Simulation summary

ZrAl2Si(100) surface (I4/mmm, tetragonal) (9.6 Å film) was studied in r2SCAN+rVV10, where its density of states within about 0.2 eV of the Fermi energy equals 0.354 states/eV per atom.

RhPt4Al5(110) surface (P4/m, tetragonal) (14.3 Å film) was studied in r2SCAN, where its density of states within about 0.2 eV of the Fermi energy equals 0.393 states/eV per atom.

Within BEEF-vdW, Hf4CuGa(101) surface (P4/mcc, tetragonal) (8.1 Å film) is found to have a density of states within about 0.2 eV of the Fermi energy of 1.020 states/eV per atom.

PtAg2Cu3 (R3m, rhombohedral) was studied in r2SCAN, where its density of states within about 0.2 eV of the Fermi energy equals 0.324 states/eV per atom.

Ti2Si(10-10) surface (P-62m, hexagonal) (5.9 Å film) was studied in HSE06, where its density of states within about 0.2 eV of the Fermi energy equals 0.918 states/eV per atom.

Pd2Te (I4/mmm) was studied in r2SCAN, where its density of states within about 0.2 eV of the Fermi energy equals 0.472 states/eV per atom and its mean Fermi velocity ⟨vF⟩ equals 7.858 10⁵ m/s.

TiNbGe (I4/mmm, tetragonal) was studied in r2SCAN, where its density of states within about 0.2 eV of the Fermi energy equals 0.523 states/eV per atom.

Within r2SCAN+D3(BJ), Rb2TiF5(010) surface (Immm, orthorhombic) (12.6 Å film) is found to have a density of states within about 0.2 eV of the Fermi energy of 0.142 states/eV per atom, a spin polarisation of the electronic states near the Fermi level of 100 % and a maximum local spin moment of 0.858 μ_B.